Computed values

Al(CH<sub>3</sub>)<sub>2</sub>Cl adsorbed on the CH<sub>3</sub>-precovered (7.8 nm⁻²), Al/Ir-terminated IrAl(110) surface, slab area 1.02 × 10⁻¹⁴ cm² per cell / RPBE//rev-vdW-DF2 (remark: the same calculation in rev-vdW-DF2 missed its lab check on clean surfaces) / adsorption energy, with more negative values meaning stronger binding 0.25 eV
NiSi2 (Fm-3m), fluorite-type structure, in tension along [111], other stresses relaxed / DFT-r2SCAN (remark: past the first instability in r2SCAN) / lowest normal-mode frequency of a small supercell at tensile strain ε = 27.5% (centre-of-mass translations omitted, negative for an unstable mode) -0.64 THz
A-lanthanum oxide, defect pair of an O interstitial and substitutional Hf on the La site, charge 0, spin 1/2, about Cs symmetry, nucleus: La with 7 O at 2.28 to 2.78 Å, 5.49 Å from the atom with the most spin / DFT-HSE06 (remark: this charge is never the stable one; the isotropic part lacks core polarization) / lanthanum-139 principal hyperfine constant closest to zero 3.35 MHz / principal ¹³⁹La hyperfine coupling of second-largest magnitude 3.36 MHz / principal ¹³⁹La hyperfine coupling of largest magnitude 5.11 MHz
surface reaction CH<sub>3</sub>CH<sub>2</sub>OH* → CH<sub>3</sub>CH<sub>2</sub>O* + H* over Mo(110) in the presence of 2.3 adsorbed acac groups per nm², 1.75 nm² cell, acac: acetylacetonate / RPBE//rev-vdW-DF2 (remark: the layer has a lower arrangement that the search missed; the barrier may be too high, as the path starts above the reactants' lowest state) / activation barrier for the back reaction starting from separately adsorbed products 1.82 eV
a-WO<sub>3</sub>, reaction W-O + HBr → W-Br + H-O of one molecule with one W-O bond, representative 1.69 Å W–O bond, attacked W with 5 O neighbours, leaving O with 1 W neighbours / PBE0-D3(BJ) on r2SCAN+rVV10 geometries (remark: a learned potential made the glass; its cells are open ones, with large voids; the attacked bond doesn't fully break) / theoretical gamma-point energy gap of the simulation cell at the TS geometry 2.11 eV / theoretical E<sub>g</sub> (supercell, Γ, product state) 3.28 eV
cubic BAs (F-43m), Bi on B's site, net spin 1 μB at charge +1 and 0 μB at charge 0 / DD-r2SCAN / E(+/0) - E<sub>VBM</sub> 1.09 eV / E<sub>CBM</sub> - E(+/0) 0.79 eV
pristine Co(0001), surface Co atom (bonded to 9 Co, and to As of the adsorbate; 0.1 Å above the adsorbate-free surface's top heavy atom) beside intact adsorbed AsH3, 1.19 nm⁻² coverage / RPBE ΔSCF on r2SCAN+rVV10 geometries (remark: its lab check passed, but had no case like this; at best metastable, as a reacted form is lower; about the mean of a spin-split line) / Co 2p3/2 CLS relative to the substrate component -0.04 eV
rock salt AlN with B on 8.33% of the cation sites and Y on 8.33% of the cation sites, stress-free, one quasi-random Al40B4Y4N48 cell / r2SCAN+rVV10 / mean net Bader charge of Al 2.53 e / mean net Bader charge of Y 1.99 e / mean net Bader charge of B 2.25 e / mean net Bader charge of N -2.46 e